First-principles data

| compound | symmetry | theory | result |
|---|---|---|---|
| ReNbSi | P-62m, #189 | r2SCAN | net magnetic moment μ 0.0 μB per atom |
| manganese gallium oxide (MnGa2O4) | Fd-3m, #227 | r2SCAN+U | mass per unit volume 5.68 g/cm³; energy relative to competing phases -48 meV/atom |
| titanium monosilicide (TiSi) | P4/mmm, #123 | r2SCAN | cell volume per atom 14 Å³/atom |
| pyrochlore V2Lu2O7 | - | r2SCAN+U+rVV10 | ΔE_f -3.2 eV per atom |
| GaHfSi | Cmcm, #63 | r2SCAN | mass per unit volume 9.07 g/cm³; energy relative to competing phases 42 meV/atom; crystal binding energy relative to isolated atoms 5.15 eV per atom; density of states at the Fermi energy 0.36 per eV per atom |
| Sn3NbTh3Sb2 | P6_3/mcm, #193 | r2SCAN | cell volume per atom 27 Å³/atom |
| Au7BaAs | Pmmn, #59 | r2SCAN | shear elastic modulus 18 GPa; elastic modulus 52 GPa |
| LiNa2PO4 | Pna2_1, #33 | DD-r2SCANH | DD-r²SCANH E_g(min. direct) − E_g(fundamental) 0.00 eV |
| Mn3Fe3BP2 | P-62m | r2SCAN | cell volume per atom 11 Å³/atom |
| dipotassium triselenide (K2Se3) | Cmc2_1, #36 | HSE06 | computed band-gap energy 1.5 eV |
| ordered Sr0.2Ca0.8O | R-3m, #166 | an optimally tuned hybrid (PBE-based, with a spin-orbit correction) | computed energy difference ΔE_g between the smallest direct and fundamental band gaps using the optimally tuned (OT) hybrid 0.36 eV |
| KAu(CN)2 | R-3 | r2SCAN | net magnetic moment μ 0.0 μB per atom |